First-principles data

Pt₅AuZn₆ [Cmmm, no. 65] | r²SCAN | reflectivity (450 nm) 48 % | reflectivity (550 nm) 55 % | reflectivity (633 nm) 60 % | reflectivity (650 nm) 61 %
KZr₂Te₆ [Amm2, no. 38] | r2SCAN+rVV10 | reflectivity (450 nm) 36 % | reflectivity (550 nm) 32 % | reflectivity (633 nm) 33 % | reflectivity (650 nm) 33 %
Mn₃Fe₄ [I4/mmm, no. 139] | r²SCAN | reflectivity (450 nm) 56 % | reflectivity (550 nm) 62 % | reflectivity (633 nm) 62 % | reflectivity (650 nm) 62 %
CaYMgAg [P4mm] | r²SCAN | reflectivity (450 nm) 49 % | reflectivity (550 nm) 48 % | reflectivity (633 nm) 53 % | reflectivity (650 nm) 55 %
fcc iridium | r²SCAN | reflectivity (450 nm) 75 % | reflectivity (550 nm) 73 % | reflectivity (633 nm) 74 % | reflectivity (650 nm) 74 %
Y₃Sc [P6₃/mmc, no. 194] | r²SCAN | reflectivity (450 nm) 57 % | reflectivity (550 nm) 53 % | reflectivity (633 nm) 54 % | reflectivity (650 nm) 53 %
Zr₂PdZn [P4/mmm, no. 123] | r²SCAN | reflectivity (450 nm) 46 % | reflectivity (550 nm) 57 % | reflectivity (633 nm) 61 % | reflectivity (650 nm) 61 %
SrNi₁₂Si₆ [R-3m, no. 166] | r²SCAN | reflectivity (450 nm) 39 % | reflectivity (550 nm) 50 % | reflectivity (633 nm) 54 % | reflectivity (650 nm) 54 %
ScMgRh4Ga2 [P4/mmm] | r²SCAN | reflectivity (450 nm) 41 % | reflectivity (550 nm) 52 % | reflectivity (633 nm) 52 % | reflectivity (650 nm) 51 %
K₃SnAs₃ [Cm, no. 8] | r2SCAN+rVV10 | reflectivity (450 nm) 33 % | reflectivity (550 nm) 30 % | reflectivity (633 nm) 27 % | reflectivity (650 nm) 26 %
Li9Al4Sn5 [P-3m1] | r²SCAN | reflectivity (450 nm) 66 % | reflectivity (550 nm) 59 % | reflectivity (633 nm) 52 % | reflectivity (650 nm) 52 %
Ti₂CoPd [P4/mmm, no. 123] | r²SCAN | reflectivity (450 nm) 48 % | reflectivity (550 nm) 41 % | reflectivity (633 nm) 39 % | reflectivity (650 nm) 40 %
YSc6S8 [Fm-3m] | r²SCAN | reflectivity (450 nm) 11 % | reflectivity (550 nm) 9 % | reflectivity (633 nm) 54 % | reflectivity (650 nm) 59 %
Ir2VGa [I4/mmm] | r²SCAN | reflectivity (450 nm) 61 % | reflectivity (550 nm) 56 % | reflectivity (633 nm) 54 % | reflectivity (650 nm) 54 %
Zr₂VPtN [P4/mmm, no. 123] | r²SCAN | reflectivity (450 nm) 50 % | reflectivity (550 nm) 52 % | reflectivity (633 nm) 50 % | reflectivity (650 nm) 50 %
Sc₅Zn₂Ga₅ [Immm, no. 71] | r²SCAN | reflectivity (450 nm) 53 % | reflectivity (550 nm) 54 % | reflectivity (633 nm) 57 % | reflectivity (650 nm) 57 %